Computed values

formula  symmetry  system  theory  result
CdAg5  F-43m  -  PBEsol+SOC  density of states within about 0.2 eV of the Fermi energy 0.354 states/eV per atom
tetragonal Al3Co4Mo  No. 123  -  vdW-DF-cx  density of states within about 0.2 eV of the Fermi energy 0.520 states/eV per atom; spin polarization P close to the Fermi level 55.20 %; maximum site-projected spin moment 0.718 Bohr magnetons
hexagonal Ag3Cu2La  No. 191  on the lattice of LaPt2Ag3  HSE06  density of states within about 0.2 eV of the Fermi energy 0.440 states/eV per atom
rhombohedral C3MoTa2W  No. 160  -  HISS+SOC  density of states within about 0.2 eV of the Fermi energy 0.390 states/eV per atom
orthorhombic MgNZr3  No. 47  -3.6% uniaxial strain along [100]  r2SCAN+rVV10  density of states within about 0.2 eV of the Fermi energy 0.617 states/eV per atom
C15 TaV2  Fd-3m  +1.6% biaxial strain in the (111) plane  LDA  density of states within about 0.2 eV of the Fermi energy 1.372 states/eV per atom; E_strain 4.326 meV atom⁻¹; avg. in-plane stress (+ = tension) 3.453 GPa
tetragonal Al4CaRhSi2  No. 123  -  r²SCAN  density of states within about 0.2 eV of the Fermi energy 0.180 states/eV per atom; Voigt–Reuss–Hill shear modulus 60.70 GPa; Hill-averaged Young's modulus 151.1 GPa; stiffness matrix element C11 176.4 GPa; stiffness matrix element C12 52.87 GPa; stiffness matrix element C13 61.90 GPa
rhombohedral TaW4  No. 166  +1% biaxial strain in the (11-20) plane  r²SCAN  density of states within about 0.2 eV of the Fermi energy 0.362 states/eV per atom; E_strain 4.523 meV atom⁻¹; avg. in-plane stress (+ = tension) 4.594 GPa